Calculated properties

tetragonal Ir4PtAl5(110) surface in P4/mmm, #123, slab thickness = 8.3 Å
functional: HSE06
remark: doubtful: it includes the strain energy of another functional's geometry
γ_surf: 2.25 J m⁻²

HfTi3Cu2 in P4mm
functional: HSE06
calculated energy gap: 0.00 eV

SrAu2ZnGa in I-4m2, neutral Sr interstitial, 25-atom cell
functional: vdW-DF-C09
density of states within about 0.4 eV of the Fermi energy: 0.388 states/eV per atom

tetragonal Cd2Zn3Se5(100) surface in I-4m2, #119, slab thickness = 8.2 Å
functional: HSE06
γ_surf: 0.32 J m⁻²

CdInSbS in R3m, (11-20) surface, 8.8 Å film
functional: r²SCAN
calculated min. direct gap: 1.521 eV

orthorhombic In2GaAl4P7 in Imm2, #44, cadmium dopant on an indium site, 1 out of 4
functional: r2SCAN+rVV10
ΔE_sub: 1.26 eV

trigonal Ca3YAl8 in P3m1, #156, sodium dopant on a calcium site (next to 12 Al and 4 Ca), 1 out of 9
functional: EV93
density of states within about 0.4 eV of the Fermi energy: 0.500 states/eV per atom

tetragonal Np2Ni2In(100) surface in P4/mbm, #127, slab thickness = 3.5 Å
functional: PBEsol
remark: not the ground state; doubtful: the result may have an error that comes from the set-up or the analysis
maximum spin magnetic moment on a single atom: 3.532 Bohr magnetons

L12 TiRh3, lutetium dopant on a titanium site, dopant: Lu, 25%
functional: WC
density of states within about 0.4 eV of the Fermi energy: 0.957 states/eV per atom

CoCu7 in P2/m
functional: r²SCAN
lattice parameter a: 4.373 Å
b: 2.532 Å
c-axis lattice parameter: 8.419 Å

triclinic Zn4AsP7 in P1, #1
functional: r²SCAN
density: 3.824 g/cm3
mean NN distance: 2.244 Å
lattice parameter a: 5.045 Å
b: 5.143 Å
c-axis lattice parameter: 9.259 Å
average distance d_avg from P to the 4 nearest atoms: 2.294 Å

triclinic Al11RhO18 in P1, #1, intermediate pair configuration
functional: HSE06
remark: doubtful: the cells may differ in a second way, such as a distortion that only some of them made, so their differences needn't come from the stated change
calculated widest gap in the density of states around EF: 3.288 eV
calculated E_gap (HOMO-LUMO): 3.288 eV
pair association energy (negative favors association): 1.823 eV

cubic Ba4O3 in P-43m, #215, strontium dopant on a barium site, 1 out of 16
functional: r²SCAN
ΔE_sub: -0.07 eV

hexagonal Hf6GaSb2(10-10) surface in P-62m, #189, slab thickness = 6.5 Å
functional: r2SCAN+D3(BJ)-ATM
density of states within about 0.2 eV of the Fermi energy: 1.070 states/eV per atom

In4PAsSb2 in I-42m, neutral As-on-Sb antisite, 32-atom cell, from the pure elements
functional: vdW-DF3-opt1
remark: doubtful: it includes the strain energy of another functional's geometry
E_form: -0.28 eV

orthorhombic Pd4Sn in Fdd2, #43
functional: MACE-MPA-0 (machine-learned potential)
remark: without LO-TO splitting
highest Γ-point phonon frequency: 193 1/cm